Simulation summary

crystal	case	measured	method	remark	result
F-43m GaP(110) on R-3m CsICl2(01-12)	-	-	r2SCAN+rVV10	-	work of separation 0.61 J/m²; shortest distance across 2.19 Å; interface dipole -0.38 eV
Fm-3m Ag(111) on P63/mmc Na3As(0001)	-	-	r2SCAN+rVV10 with HSE06 band edges	this method failed a lab check: a barrier's change between two metals on one substrate	electron barrier -0.22 eV; hole barrier 0.93 eV
Al in place of Si at the interface of SiO2 on Si(001), abrupt model	1.69×10¹⁴ per cm²	-	HSE06	includes band bending; an idealized interface; this method failed its lab check	potential step from the dopant (rise of SiO2's bands against Si's) 0.58 eV
molybdenum(110) in contact with SnO2-terminated barium stannate (001) (cubic perovskite type)	-	-	r2SCAN+rVV10 with HSE06 band edges	-	electron barrier -0.60 eV
chromium/indium phosphide (001)	-	Cr on InP: Schottky barrier for electrons 0.45 eV (300 K, n-type, highest reported value)	r2SCAN with HSE06 band edges	this method failed a lab check: a barrier's change between two contacts on one III–V crystal; this method failed a lab check: a barrier's change between two nitrides or other such compounds on Si or Ge	electron barrier 0.38 eV; hole barrier 0.96 eV
La impurity at the Ti site of the TiSi(111)/Si(001) heterointerface	1.12×10¹⁴ per cm²	-	HSE06	an idealized interface; the same calculation in r2SCAN failed its lab check	energy relative to the main interface site (in place of Ti, in the second atomic layer of TiSi) 0.00 eV; energy relative to the main interface site (in place of Ti, in the interior of TiSi) 2.97 eV
silver indium selenide (110) (I-42d) covered by silver gallium telluride (110) (I-42d)	-	-	HSE06	not checked against measurements	valence offset (film less substrate) 0.61 eV; conduction offset (film less substrate) 0.78 eV
tantalum oxynitride (100) (P2_1/c) covered by hafnium oxide (001) (P4_2/nmc)	-	-	r2SCAN+rVV10 with HSE06 band edges	-	valence offset (film less substrate) -1.79 eV; conduction offset (film less substrate) 1.44 eV
I4/mcm W5Si3(100) on Pnnm RuSb2(101)	-	-	r2SCAN+rVV10	this method failed a lab check: work of separation	work of separation 2.53 J/m²
P3121 Te(10-10) on Pbcm PbO(100)	-	-	r2SCAN+rVV10 with HSE06 band edges	-	valence offset (film less substrate) 0.89 eV; conduction offset (film less substrate) -1.60 eV
Ir2Si(010) (Pnma)/sodium magnesium fluoride (001) (Pnma) stack	-	-	r2SCAN+rVV10	-	shortest distance across 1.83 Å; interface dipole 0.97 eV
HfRh3/4H-SiC(000-1)	-	-	r2SCAN	-	interface energy 0.73 J/m²